## FNbO$_3$Rb$_2$ (I4mm)
DFT (LDA) results
remark: doubtful
m$_e$*: 0.40 mₑ

## MgMoO$_4$ (P4/nbm)
SCAN+rVV10 results
m$_e$*: 1.36 mₑ

## GaAlS2Se (Cm)
DFT (r2SCAN) results
remark: doubtful
m$_e$*: 0.27 mₑ

## Li$_2$Na$_2$O$_2$S$_2$Zr (C2/m)
DFT (r2SCAN) results
m$_e$*: 1.65 mₑ

## Ba$_2$O$_2$S$_2$Si (P2$_1$/m)
DFT (r2SCAN) results
m$_e$*: 0.70 mₑ

## ordered Cd$_{0.25}$Zn$_{0.75}$Se$_{0.75}$Te$_{0.25}$ (P3m1)
hybrid DFT (HSE06) results
m$_e$*: 0.12 mₑ

## AgCu$_3$S$_8$Si$_2$Zn$_2$ (C2)
AM05 results
m$_e$*: 0.22 mₑ

## NaCu3ZrSe2S2 (Cmm2)
DFT (LDA) results
m$_e$*: 0.29 mₑ

## Ag$_2$Cr$_2$S$_6$Sn (C2/m)
DFT (r2SCAN) results
remark: doubtful
m$_e$*: 0.82 mₑ

## Mg2TaN3 (C2/m)
r2SCAN+rVV10 results
m$_e$*: 0.41 mₑ

## SrCaHgP2 (Cmc21)
DFT (r2SCAN) results
m$_e$*: 0.18 mₑ

## InAl4P5 (I-4)
rMS-RPBEl results
remark: doubtful
m$_e$*: 0.33 mₑ

## HfZrS2Se2 (C2/m), sheet, 3 layers
r2SCAN+D3(BJ) results
m$_e$*: 0.47 mₑ

## ordered In$_{0.6}$Al$_{0.2}$Ga$_{0.2}$P (Pm)
DFT (PBEsol) results
m$_e$*: 0.11 mₑ

## ordered Mg$_{0.4}$Cd$_{0.6}$Se$_{0.4}$Te$_{0.6}$ (Cm)
r2SCAN+SOC results
m$_e$*: 0.14 mₑ

## Mg$_3$S$_2$Te (Cm)
HSEsol results
m$_e$*: 0.24 mₑ

## AlF$_6$NaTl$_2$ (Fm$\bar{3}$m)
r2SCAN+rVV10 results
m$_e$*: 0.46 mₑ

## PtS2 (R-3m), sheet, 2 layers
HSEsol results
remark: doubtful
m$_e$*: 0.34 mₑ

## ordered KI$_{0.5}$Br$_{1.5}$ (C2/m)
DFT (PBEsol) results
m$_e$*: 0.72 mₑ

## As2O3 (C2)
r2SCAN+D3(BJ) results
m$_e$*: 1.18 mₑ

## Br$_4$Cl$_2$MnTl$_2$ (I4/mmm)
r2SCAN+rVV10 results
m$_e$*: 0.61 mₑ

## AlBiO$_6$Sr$_2$ (I4/m)
DFT (PBEsol) results
m$_e$*: 0.37 mₑ

## Cl$_2$Sn (C2/m)
r2SCAN+rVV10 results
m$_e$*: 0.46 mₑ

## I$_2$SSb$_2$Se (Pm), 2D sheet, thickness of 3 layers
r2SCAN+D3(BJ) results
m$_e$*: 0.31 mₑ

## GePbSe$_3$Sn$_2$Te (Amm2)
DFT (LDA) results
m$_e$*: 0.22 mₑ

## ordered Al$_{0.625}$In$_{0.125}$Ga$_{0.25}$Sb$_{0.5}$As$_{0.5}$ (P1)
DFT (r2SCAN) results
m$_e$*: 0.22 mₑ

## As$_2$BaHfO$_8$ (C2/m)
LAK results
m$_e$*: 0.46 mₑ

## chalcopyrite CdSb$_2$Si
DFT (LDA) results
remark: doubtful: the gap is so narrow that the bands may be inverted
m$_e$*: 0.02 mₑ

## H2Al2TeSeO10 (C2)
DFT (PBEsol) results
m$_e$*: 0.54 mₑ

## IO$_2$Ta (Cmcm)
TASK results
m$_e$*: 0.51 mₑ

## MgTa2O6 (C2/m)
DFT (r2SCAN) results
remark: doubtful
m$_e$*: 1.63 mₑ

## CdF$_4$Rb$_2$ (I4/mmm)
TASK results
m$_e$*: 0.64 mₑ